Simulation summary

An In atom (neighbours O at 2.10, 2.13, 2.14, 2.22 and 2.24 Å; H at 1.97 Å; nearest metal In at 3.15 Å; 1.97 Å from the defect) at an O vacancy holding one H (charge +1; as H on metal; the missing O was bonded to 3 In; nearest metals In at 2.2 Å, In at 2.5 Å, In at 2.6 Å, In at 2.8 Å and Ga at 3.0 Å) in non-crystalline In-Ga oxide of metal composition In:Ga = 3:1 was studied in r2SCAN (remark: not checked against measurements; a learned potential made the glass; without the cell's charged background, about 0.2 eV higher per unit of positive charge; with the core hole its sign may differ), where its initial-state contribution to the In 1s binding energy shift from the average over In atoms in the defect-free film equals -0.08 eV and its change in the atom's initial-state In 1s binding energy on introducing the defect equals 0.25 eV. An In atom (bonded to 5 O; 3.78 Å from the defect) at an O vacancy holding one H (charge -1; as H on metal; the missing O was bonded to 2 In and 2 Zn; nearest metals Zn at 2.0 Å, In at 2.0 Å, Zn at 2.2 Å, In at 2.4 Å and Zn at 3.1 Å) in amorphous In-Ga-Zn oxide (In:Ga:Zn = 5:1:6) was studied in r2SCAN (remark: not checked against measurements; a learned potential made the glass; it may ionize in a larger cell; metals trap two of the electrons, and in HSE06 such forms are almost never as stable as charge +1; without the cell's charged background, about 0.2 eV higher per unit of positive charge; with the core hole its sign may differ), where its initial-state contribution to the In 1s binding energy shift from the average over In atoms in the defect-free film equals -0.29 eV and its change in the atom's initial-state In 1s binding energy on introducing the defect equals 0.02 eV. Within r2SCAN, an In atom (bonded to 5 O; 3.17 Å from the defect) at an O vacancy holding one H (charge -1; as H on metal; the missing O was bonded to 2 In, 1 Ga and 1 Zn; nearest metals Zn at 2.0 Å, Ga at 2.1 Å, In at 2.3 Å, In at 2.5 Å and In at 3.2 Å) in In-Ga-Zn oxide (amorphous, 3:1:1 metal atomic ratio) (remark: not checked against measurements; a learned potential made the glass; it may ionize in a larger cell; metals trap two of the electrons, and in HSE06 such forms are almost never as stable as charge +1; without the cell's charged background, about 0.2 eV higher per unit of positive charge; with the core hole its sign may differ) is found to have an initial-state contribution to the In 1s binding energy shift from the average over In atoms in the defect-free film of 0.21 eV and a change in the atom's initial-state In 1s binding energy on introducing the defect of -0.25 eV. Within r2SCAN, an In atom (bonded to 4 O; to 5 O without the defect; 2.03 Å from the defect) at an O vacancy (charge +2; the missing O was bonded to 3 In; nearest metals In at 2.0 Å, In at 2.5 Å, In at 3.4 Å, In at 3.5 Å and In at 3.7 Å) in non-crystalline In-Zn oxide of metal composition In:Zn = 2:1 (remark: not checked against measurements; a learned potential made the glass; without the cell's charged background, about 0.2 eV higher per unit of positive charge; with the core hole its sign may differ) is found to have an initial-state contribution to the In 1s binding energy shift from the average over In atoms in the defect-free film of 0.55 eV and a change in the atom's initial-state In 1s binding energy on introducing the defect of 0.40 eV.